Q: What does MACE-MPA-0 (machine-learned potential) give for a neutral C interstitial in CoNi2S4 (space group I41/amd) (28-atom cell, from the pure elements)?
A: The E_form is 2.69 eV.

Task: estimate the SevenNet-l3i5+D3(BJ) (machine-learned potential) result for ordered Hf0.5Zr0.5SiO4 (space group I-4m2).
Answer: volume 11.0 Å^3/atom

Task: estimate the MACE-MPA-0+D3(BJ) (machine-learned potential) result for Al2LaLu5O12 (space group Cm).
Answer: formation energy from the elements -3.71 eV/atom

Task: estimate the PET-OMat-S (machine-learned potential) result for Pt6S5SeTe6 (space group P31m) (remark: doubtful: it includes the strain energy of another functional's geometry).
Answer: formation energy from the elements -0.32 eV/atom